Simulation summary

Calculations on NbCrPtO6 in P312, No. 149 with DFT (r2SCAN) yield an atomic volume of 10.6 Å³ per atom.